Simulation summary

Within r2SCAN, AgAuP4 (#65) is found to have a nearest-neighbour P–P distance of 2.18 angstrom, an Au–P nearest-neighbor distance of 2.45 angstrom and an Ag–P nearest-neighbor distance of 2.60 angstrom.
Cs2MoSe4 (#62) was studied in r2SCAN+rVV10, where its conduction-band density-of-states effective mass equals 1.2 m_0, its effective density of states for electrons at T = 300 K equals 3.3e+19 cm⁻³, its energy separation to the next conduction band equals 0.06 eV, its hole effective mass m_p* equals 1.6 m_0, its density of states effective mass of holes equals 2.4 m_0 and its effective density of states in the valence band at 300 K equals 9.5e+19 cm⁻³.
Within r2SCAN shifted to the HSE06 gap, ZnGe2F6 (#15) is found to have an energy at which direct absorption first reaches 1 per micrometre of 5.58 eV, a computed absorption edge offset above E_g of 0.15 eV, an energy at which direct absorption first reaches 10 per micrometre of 5.70 eV, an α_direct at λ = 589 nm of 0.00 per μm and a limiting efficiency of a 0.5-micrometre-thick solar cell based on the direct absorption spectrum of 0.0 %.
Within r2SCAN, Y5Ru2Pt (#140) is found to have a formation energy per atom of -0.56 eV/atom.
Within r2SCAN, Pd4CuIn (#12) is found to have an imaginary part of the dielectric constant due to interband transitions at 0.5 eV of 39, an imaginary part of the dielectric constant due to interband transitions at 0.75 eV of 25, an imaginary part of the dielectric constant due to interband transitions at 1 eV of 24, an imaginary part of the dielectric constant due to interband transitions at 1.25 eV of 23, an imaginary part of the dielectric constant due to interband transitions at 1.5 eV of 19 and an imaginary part of the dielectric constant due to interband transitions at 2 eV of 15.
SrMo6Te6 (#174) was studied in r2SCAN+rVV10, where its Fermi-level density of states equals 0.15 per eV per atom.
Within GW (G0W0@r2SCAN), TlSmW2O8 (#15) (remark: 4f levels left out) is found to have a computed lowest direct bandgap of 5.37 eV, a spectral weight of the quasiparticle peak at the VBM of 0.79, a quasiparticle weight at the conduction band minimum of 0.80, a computed SOC-corrected band gap of 5.20 eV and a computed spin-orbit-corrected direct band-gap energy of 5.30 eV.
Within r2SCAN+U, Li2CuNiF6 (#14) is found to have an E_above_hull of 23 meV atom⁻¹ and a D_calc of 4.14 g/cc.
VRh2Pt (#38) was studied in r2SCAN, where its mean Bader atomic volume of vanadium equals 9.0 Å3, its mean Bader atomic volume of rhodium equals 14.7 Å3 and its mean Bader atomic volume of platinum equals 16.7 Å3.
Within r2SCAN, Ac5Nb2O12 (#12) is found to have a mean Bader atomic volume of actinium of 22.5 Å3, a mean Bader atomic volume of niobium of 9.9 Å3 and a mean Bader atomic volume of oxygen of 15.9 Å3.
Co2CrIn (Fm-3m) was studied in r2SCAN, where its spectral reflectance R(λ) at 450 nm equals 48 %, its spectral reflectance R(λ) at 550 nm equals 50 %, its spectral reflectance R(λ) at 633 nm equals 50 % and its spectral reflectance R(λ) at 650 nm equals 50 %.
Within r2SCAN, Zr3RhPt2Zn2Al (Amm2) is found to have a G of 45.4 GPa, an E of 124 GPa, a Poisson's ratio (μ) of 0.37, a D_calc of 9.86 g/cc, a bulk modulus B of 156 GPa and an elastic anisotropy index Aᵁ of 1.9.